First-principles data

Crystal, Case, Method, Remark, Mean energy of the third-lowest majority-spin Ce f level in the conduction band (above the valence band edge) [eV], Bottom of the third-lowest majority-spin Ce f level in the conduction band (above the valence band edge) [eV], Top of the third-lowest majority-spin Ce f level in the conduction band (above the valence band edge) [eV], Filling of the third-lowest majority-spin Ce f level in the conduction band [%], Share on Ce of the third-lowest majority-spin Ce f level in the conduction band [%]
Zn2SnO4 (P4122) containing 7.7×10²⁰ cm⁻³ substitutional Ce on Zn sites (3.12% site fraction), "periodic array of neutral dopants, site beside 4 O, at the undoped r2SCAN lattice, no spin-orbit coupling", LAK on r2SCAN geometries, not checked against measurements; the relaxation didn't fully converge, 4.91, 4.78, 4.99, 0.0, 75